Q: What does r2SCAN+rVV10 give for Ag(111) on V-ended V2AlC(0001) (211 MAX structure)?
A: The work of separation (WoS) is 3.17 J/m^2, the metal–substrate work of adhesion W<sub>a</sub> (not exceeding 2σ_metal) is 2.48 J/m^2, the θ<sub>c</sub> is 0 degrees and the interfacial distance is 2.41 Å.

Q: What does HSE06 hybrid DFT give for interstitial F at the Ge/Si(110) interface (1.59×10¹⁴ per cm²)?
A: The interface segregation energy E<sub>seg</sub> with respect to bulk Si is 0.04 eV, the interface segregation energy E<sub>seg</sub> with respect to bulk Ge is -0.07 eV and the impurity energy in bulk germanium relative to bulk silicon is 0.10 eV.

Q: What does r2SCAN+rVV10 with HSE06 band edges give for the Ge(110)/AlInP<sub>2</sub>(112) [zincblende (110)] interface, lattice match 2 (remark: not checked against measurements)?
A: The VBO (film relative to the substrate) is 1.30 eV and the CBO (film relative to the substrate) is -0.21 eV.

Q: What does r2SCAN+rVV10 give for GdScO<sub>3</sub>(100) with a ZrIr<sub>3</sub>(110) overlayer?
A: The minimum interfacial distance is 2.05 Å and the interface dipole Δ is 0.42 eV.

Task: estimate the r2SCAN+rVV10 with HSE06 band edges result for Pt<sub>2</sub>Si(101) on an AlF<sub>3</sub>(01-12) substrate (remark: this method failed a lab check: a barrier's change between two metals on one substrate).
Answer: electron barrier height 2.34 eV and hole barrier height 8.41 eV

Task: estimate the r2SCAN+rVV10 with HSE06 band edges result for P63mc AlN(11-20) on Ia-3 Lu2O3(100).
Answer: VBO (film relative to the substrate) 0.42 eV and CBO (film relative to the substrate) 0.35 eV

Q: What does r2SCAN+rVV10 give for Fm-3m ThN(100) on C2/m Al2O3(100)?
A: The minimum interfacial distance is 1.96 Å and the interface dipole Δ is 0.11 eV.

Task: estimate the r2SCAN with HSE06 band edges result for a ZrC/H-terminated diamond(110) Schottky junction (remark: this method failed its lab check).
Answer: electron barrier height 4.88 eV and hole barrier height 0.42 eV

Task: estimate the r2SCAN with HSE06 band edges result for a Nb<sub>3</sub>Rh/In<sub>2</sub>AsP(001) Schottky junction (remark: this method failed its lab check).
Answer: electron barrier height -0.02 eV and hole barrier height 0.77 eV

Q: What does HSE06 + SOC give for In<sub>0.125</sub>Ga<sub>0.875</sub>As<sub>0.9375</sub>P<sub>0.0625</sub>/GaAs<sub>1−x</sub>P<sub>x</sub> (x = 0.125) grown on GaAs(001)?
A: The CBO (second layer relative to the first layer) is 0.184 eV, the VBO (first layer relative to the second layer) is 0.062 eV, the calculated E<sub>g</sub>(first layer) is 1.154 eV and the calculated E<sub>g</sub>(second layer) is 1.401 eV.

Q: What does r2SCAN+rVV10 give for InP(110) with a PtGe<sub>2</sub>(110) overlayer?
A: The minimum interfacial distance is 2.32 Å and the interface dipole Δ is -0.14 eV.

Q: What does r2SCAN+rVV10 give for hexagonal Si<sub>3</sub>N<sub>4</sub>(10-10) with a RuAl(100) overlayer (remark: this method failed a lab check: work of separation)?
A: The work of interfacial separation is 3.71 J/m^2.